Calculations on YNiAl [P6̄2m] with PBEsol yield a D(E) averaged from about 0.2 eV below to about 0.2 eV above EF of 0.774 states/eV per atom. With PBE, we obtain for SrCaRu₂O₆ [Amm2] a D(E) averaged from about 0.2 eV below to about 0.2 eV above EF of 0.628 states/eV per atom. With PBE, we obtain for ZrTi₃Si₃Ge [Pm] (+1.2% (001) biaxial strain) a D(E) averaged from about 0.2 eV below to about 0.2 eV above EF of 0.383 states/eV per atom. Calculations on ZrTiN₂ [P4/mmm] with PBE yield a D(E) averaged from about 0.2 eV below to about 0.2 eV above EF of 0.433 states/eV per atom, an avg. Fermi velocity vF of 7.032 10⁵ m/s and a structural energy difference relative to the P2/m form of 22.70 meV atom⁻¹. With PBEsol, we obtain for NbTi2MoN4 [P4/mmm] (at 4 GPa) a D(E) averaged from about 0.2 eV below to about 0.2 eV above EF of 0.523 states/eV per atom. With PBE+D3(BJ), we obtain for MoReS₃Se [P3m1] (-1.5% axial strain in the [11̄00] direction) a D(E) averaged from about 0.2 eV below to about 0.2 eV above EF of 0.383 states/eV per atom, a strain-induced change in total energy of 2.245 meV atom⁻¹ and an applied uniaxial stress (σ > 0 for tension) of -2.819 GPa. With PW91, we obtain for B1 scandium mononitride ((001) plane strained biaxially by +4.5%, remaining dimensions unchanged) a D(E) averaged from about 0.2 eV below to about 0.2 eV above EF of 0.016 states/eV per atom. Calculations on MgRh2Sn [Fm-3m] with PBE yield a D(E) averaged from about 0.2 eV below to about 0.2 eV above EF of 0.460 states/eV per atom and an avg. Fermi velocity vF of 4.034 10⁵ m/s. With PBE, we obtain for Pd₄Se [P4̄2₁c] (-1% (001) biaxial strain) a D(E) averaged from about 0.2 eV below to about 0.2 eV above EF of 0.469 states/eV per atom. With optB88-vdW, we obtain for Si₇C [P4̄3m] ((111) plane strained biaxially by +1.6%, remaining dimensions unchanged) a D(E) averaged from about 0.2 eV below to about 0.2 eV above EF of 0.040 states/eV per atom. Calculations on AlPAs₂ [P3̄m1] with rVV10 yield a D(E) averaged from about 0.2 eV below to about 0.2 eV above EF of 0.242 states/eV per atom. Calculations on Ti3NiSi4 [Pm] with WC yield a D(E) averaged from about 0.2 eV below to about 0.2 eV above EF of 0.488 states/eV per atom. With LAK, we obtain for Li₂VOsO₆ [R3] a D(E) averaged from about 0.2 eV below to about 0.2 eV above EF of 0.546 states/eV per atom. With PBEsol, we obtain for VNb₃P₄ [Pmm2] (remark: doubtful) a D(E) averaged from about 0.2 eV below to about 0.2 eV above EF of 0.289 states/eV per atom. Calculations on TaVS₅ [I4mm] (external pressure of 3 GPa) with r2SCAN yield a D(E) averaged from about 0.2 eV below to about 0.2 eV above EF of 0.503 states/eV per atom. With r2SCAN, we obtain for α-tin (+0.75% (001) biaxial strain) a D(E) averaged from about 0.2 eV below to about 0.2 eV above EF of 0.034 states/eV per atom, a strain-induced change in total energy of 0.833 meV atom⁻¹ and a mean in-plane normal stress in the tension-positive convention of 0.492 GPa. Calculations on HgPbF₆ [P4/mmm] with LDA yield a D(E) averaged from about 0.2 eV below to about 0.2 eV above EF of 0.116 states/eV per atom. Calculations on W₇Nb [P4̄m2] with PBEsol yield a D(E) averaged from about 0.2 eV below to about 0.2 eV above EF of 0.443 states/eV per atom. With PBE, we obtain for Ru₂Ni [C2/m] ((001) plane strained biaxially by -1.5%, remaining dimensions unchanged) a D(E) averaged from about 0.2 eV below to about 0.2 eV above EF of 1.129 states/eV per atom. Calculations on CaHfCd6 [P4/mmm] (+1.6% uniaxial strain along [100]) with PBEsol yield a D(E) averaged from about 0.2 eV below to about 0.2 eV above EF of 0.619 states/eV per atom, a strain-induced change in total energy of 1.409 meV atom⁻¹ and an applied uniaxial stress (σ > 0 for tension) of 1.359 GPa. Calculations on NiAs-type titanium monotelluride [P6₃/mmc] with LDA yield a D(E) averaged from about 0.2 eV below to about 0.2 eV above EF of 0.742 states/eV per atom. With PBEsol+SOC, we obtain for HgIn [P6̄m2] a D(E) averaged from about 0.2 eV below to about 0.2 eV above EF of 0.427 states/eV per atom. Calculations on tantalum dioxide [I4₁/amd] (using the TiO₂ cell parameters) with r2SCAN yield a D(E) averaged from about 0.2 eV below to about 0.2 eV above EF of 0.197 states/eV per atom. With r2SCAN, we obtain for Ir2PtNiSi4 [Pm] (-2% biaxial strain in the (100) plane) a D(E) averaged from about 0.2 eV below to about 0.2 eV above EF of 0.238 states/eV per atom, a strain-induced change in total energy of 14.03 meV atom⁻¹ and a mean in-plane normal stress in the tension-positive convention of -8.032 GPa. With LAK, we obtain for corundum-type titanium sesquioxide (remark: doubtful) a D(E) averaged from about 0.2 eV below to about 0.2 eV above EF of 0.325 states/eV per atom. With PBEsol, we obtain for hexagonal close-packed ruthenium metal (+0.5% (0001) biaxial strain) a D(E) averaged from about 0.2 eV below to about 0.2 eV above EF of 0.773 states/eV per atom, an avg. Fermi velocity vF of 6.939 10⁵ m/s, a strain-induced change in total energy of 1.164 meV atom⁻¹ and a mean in-plane normal stress in the tension-positive convention of 3.424 GPa. With RPBE, we obtain for TaWMo₂ [P2/m] ((001) plane strained biaxially by +2%, remaining dimensions unchanged) a D(E) averaged from about 0.2 eV below to about 0.2 eV above EF of 0.436 states/eV per atom, an avg. Fermi velocity vF of 6.871 10⁵ m/s, a strain-induced change in total energy of 23.07 meV atom⁻¹ and a mean in-plane normal stress in the tension-positive convention of 10.38 GPa. With PBE, we obtain for B2 AuY [Pm-3m] a D(E) averaged from about 0.2 eV below to about 0.2 eV above EF of 0.605 states/eV per atom and an avg. Fermi velocity vF of 6.052 10⁵ m/s. Calculations on Ni₂GeSi [Pmc2₁] (-3% (001) biaxial strain) with WC yield a D(E) averaged from about 0.2 eV below to about 0.2 eV above EF of 0.276 states/eV per atom, a strain-induced change in total energy of 13.39 meV atom⁻¹ and a mean in-plane normal stress in the tension-positive convention of -6.224 GPa. Calculations on Fe2P-type dinickel phosphide (uniaxially strained by -3.6% along [0001], zero transverse strain) with PBE yield a D(E) averaged from about 0.2 eV below to about 0.2 eV above EF of 0.594 states/eV per atom and an applied uniaxial stress (σ > 0 for tension) of -9.252 GPa. With AM05, we obtain for Ta₂NbMoP₄ [P3m1] (+1.5% (0001) biaxial strain) a D(E) averaged from about 0.2 eV below to about 0.2 eV above EF of 0.296 states/eV per atom, a strain-induced change in total energy of 5.955 meV atom⁻¹ and a mean in-plane normal stress in the tension-positive convention of 4.345 GPa. With PBEsol, we obtain for Ta₂RuNiSi₂ [R3̄m] (remark: doubtful) a D(E) averaged from about 0.2 eV below to about 0.2 eV above EF of 0.226 states/eV per atom.